* In-Zn-O in the amorphous phase (In:Zn at. ratio 2:1), In atom (with a share of the trapped electrons; neighbours O at 2.08, 2.09, 2.13 and 2.33 Å; nearest metal In at 2.89 Å; 1.95 Å from the defect) at an O vacancy with one H 3.3 Å away (charge -1; as H on metal; the missing O was bonded to 3 In and 1 Zn; the metals nearest to the vacant site are In at 1.8 Å, In at 1.9 Å, In at 2.0 Å, In at 3.4 Å and In at 3.5 Å): LAK on r²SCAN geometries (remark: such values missed their lab check, which had only other elements; a learned potential made the glass; metals trap two of the electrons, and in HSE06 such forms are almost never as stable as charge +1) C_Q(¹¹⁵In) 104 MHz, quadrupolar asymmetry 0.77
* amorphous In-Ga oxide (In:Ga = 2:1), In atom (bonded to 5 O; 3.90 Å from the defect) at an O vacancy holding one H (charge -1; as H on metal; the missing O was bonded to 2 In and 2 Ga; nearest metals In at 1.9 Å, Ga at 2.1 Å, In at 2.2 Å, Ga at 2.3 Å and Ga at 3.4 Å): r²SCAN (remark: such values missed their lab check, which had only other elements; a learned potential made the glass; it may ionize in a larger cell; metals trap two of the electrons, and in HSE06 such forms are almost never as stable as charge +1; includes a lasting rearrangement of the glass) C_Q(¹¹⁵In) -321 MHz, quadrupolar asymmetry 0.82
* In2O3 with an amorphous structure, In atom (bonded to 5 O; 3.61 Å from the defect) at interstitial H (charge -1; as H on metal; nearest metals In at 1.9 Å, In at 2.0 Å, In at 2.8 Å, In at 3.3 Å and In at 3.6 Å): HSE06 on r²SCAN geometries (remark: such values missed their lab check, which had only other elements; a learned potential made the glass; usually not the lowest form at this charge) C_Q(¹¹⁵In) 268 MHz
* amorphous In-Zn oxide (In:Zn = 5:1), In atom (bonded to 6 O at 2.12 to 2.36 Å), defect-free, quenched sample 3: LAK on r²SCAN geometries (remark: such values missed their lab check, which had only other elements; a learned potential made the glass; the sign means little, as η is near 1) C_Q(¹¹⁵In) 94 MHz
* amorphous In-Ga oxide (In:Ga = 3:1), In atom (neighbours O at 2.12, 2.12, 2.14, 2.14 and 2.18 Å; nearest metal Ga at 3.27 Å; 2.84 Å from the defect) at interstitial H (charge +1; as a hydroxyl; nearest metals In at 2.4 Å, In at 2.6 Å, Ga at 2.8 Å, In at 2.8 Å and In at 3.0 Å): LAK on r²SCAN geometries (remark: such values missed their lab check, which had only other elements; a learned potential made the glass; includes a lasting rearrangement of the glass) C_Q(¹¹⁵In) 281 MHz, quadrupolar asymmetry 0.28